We ran DFT-PBE on MgZn3O4 in Amm2 (-1% uniaxial strain along [010]) and found that its d_max from Zn to its first coordination shell is 2.047 Å and its mean transverse strain ε_trans is 0.288 %.
We ran DFT-PBEsol on tetragonal CaTiO3 in I4/mcm and found that its computed bandgap energy is 2.3 eV. As measured, CaTiO3 (Pnma) has a band gap of 3.6 eV (approximate).
We ran DFT-PBEsol on rock-salt ScN in Fm-3m and found that its νH is 0.190, its polycrystalline longitudinal sound velocity is 9.975 km/s, its transverse elastic wave velocity in the polycrystal is 6.172 km/s and its Debye temperature derived from elastic moduli is 907.5 K. As measured, it has a Debye temperature of 721 K.
We ran DFT-PBEsol on Zr3HfO8 in C2/c and found that its unit-cell edge length a is 7.159 Å, its b lattice parameter is 20.68 Å, its cell parameter along the c axis is 5.062 Å, its density ρ is 7.271 g/cc, its mean distance to the closest neighbouring atom is 2.071 Å and its ∠(a, c) of the conventional cell is 135.0 degrees.